| Crystal | System | Theory | Remark | A_iso(¹¹⁵In) [MHz] | Smallest-magnitude principal value of the ¹¹⁵In hyperfine tensor [MHz] | Middle eigenvalue of the In-115 hyperfine matrix (ordered by magnitude) [MHz] | ¹¹⁵In hyperfine interaction along the principal axis of strongest coupling [MHz] |
|---|---|---|---|---|---|---|---|
| amorphous InGaZnO4 | In atom (neighbours O at 2.12, 2.18, 2.21, 2.25, 2.33 and 2.48 Å; nearest metal Zn at 3.14 Å; 4.6 Å from the defect) at an O vacancy (charge +1; the missing O was bonded to 3 In and 1 Zn; nearest metals In at 2.1 Å, In at 2.3 Å, In at 2.4 Å, Zn at 2.4 Å and Zn at 3.0 Å) | DFT-r2SCAN | not checked against measurements; a learned potential made the glass; it may ionize in a larger cell; this method's Ga and In couplings were 30 to 70% too small in two measured radicals; the isotropic part lacks core polarization; this form is never the stable one in HSE06 | 268 | 264 | 264 | 276 |